Task: estimate the PBEsol result for Rb4HCl3 in Pm-3m.
Answer: extraordinary minus ordinary refractive index 0.000

Task: estimate the PBEsol result for Ga2Ge2O7 in Fd-3m.
Answer: extraordinary minus ordinary refractive index 0.000